First-principles data

Task: estimate the DFT-r2SCAN result for cubic ZrV3Rh12 (space group Im-3m, cubic).
Answer: density of states within about 0.4 eV of the Fermi level 0.691 states/eV per atom

Task: estimate the SOGGA11 result for rhombohedral Al4Nb3C6 (space group R-3m, rhombohedral).
Answer: density of states within about 0.4 eV of the Fermi level 0.245 states/eV per atom

Task: estimate the DFT-PBEsol result for AgMnTiS4 (space group Imma).
Answer: density of states within about 0.4 eV of the Fermi level 0.495 states/eV per atom and largest spin moment on one atom 3.005 μB

Task: estimate the r2SCAN+D3(BJ) result for monoclinic Ga2Al4N5As (space group Cm, monoclinic).
Answer: density of states within about 0.4 eV of the Fermi level 0.031 states/eV per atom

Task: estimate the DFT-PBEsol result for monoclinic Hf5TiRh8In2 (space group P2/m, monoclinic) (+2.4% biaxial strain parallel to (100), zero out-of-plane strain).
Answer: density of states within about 0.4 eV of the Fermi level 0.703 states/eV per atom, energy relative to the unstrained cell 21.80 meV/atom and mean in-plane stress, positive in tension 8.203 GPa

Q: What does optB88-vdW give for orthorhombic HfTiNi (space group Pnma, orthorhombic) (remark: doubtful: the average over energy may be far from the value at the Fermi level itself, and can even change the other way)?
A: The density of states within about 0.4 eV of the Fermi level is 1.021 states/eV per atom.

Task: estimate the HISS result for hexagonal NbCo2 (space group P6_3/mmc, hexagonal) (+0.8% (0001) biaxial strain).
Answer: density of states within about 0.4 eV of the Fermi level 0.377 states/eV per atom, spin polarisation near the Fermi level 11.01 % and largest spin moment on one atom 2.115 μB

Task: estimate the DFT (LDA) result for hexagonal Cr4MoN3 (space group P6_3/mmc, hexagonal).
Answer: density of states within about 0.4 eV of the Fermi level 0.991 states/eV per atom and largest spin moment on one atom 1.742 μB

Task: estimate the N12 result for orthorhombic Li3NpSe4 (space group Fmmm, orthorhombic).
Answer: density of states within about 0.4 eV of the Fermi level 0.561 states/eV per atom, spin polarisation near the Fermi level 95.05 % and largest spin moment on one atom 2.692 μB

Q: What does DFT-HSE06 give for orthorhombic SnSi2 (space group Pmna, orthorhombic) (uniaxially strained by +3% along [010], zero transverse strain)?
A: The density of states within about 0.4 eV of the Fermi level is 0.093 states/eV per atom.

Task: estimate the DFT (LDA) result for monoclinic ZrSeTe (space group C2, monoclinic).
Answer: density of states within about 0.4 eV of the Fermi level 0.232 states/eV per atom

Q: What does PBEsol+SOC give for CeWO4 (space group C2/c)?
A: The density of states within about 0.4 eV of the Fermi level is 1.383 states/eV per atom, the largest spin moment on one atom is 0.496 μB and the largest orbital moment on one atom, in size is 0.496 μB.

Q: What does MS-B86bl give for orthorhombic Sc8AsPS4 (space group Amm2, orthorhombic)?
A: The density of states within about 0.4 eV of the Fermi level is 0.547 states/eV per atom.

Task: estimate the DFT-PBEsol result for orthorhombic LaYIr2Zn (space group Pmmn, orthorhombic) (at 4.5 gigapascals).
Answer: density of states within about 0.4 eV of the Fermi level 0.573 states/eV per atom

Q: What does DFT-r2SCAN give for monoclinic RuBi2O6 (space group C2/m, monoclinic) (-1.6% (100) biaxial strain)?
A: The density of states within about 0.4 eV of the Fermi level is 0.297 states/eV per atom, the energy relative to the unstrained cell is 5.599 meV/atom and the mean in-plane stress, positive in tension is -4.101 GPa.

Task: estimate the DFT-PBEsol result for CoNiB (space group Aem2) (+1.5% biaxial strain in the (100) plane, other dimensions held).
Answer: density of states within about 0.4 eV of the Fermi level 1.034 states/eV per atom, spin polarisation near the Fermi level -29.31 %, largest spin moment on one atom 0.729 μB, energy relative to the unstrained cell 7.357 meV/atom and mean in-plane stress, positive in tension 8.976 GPa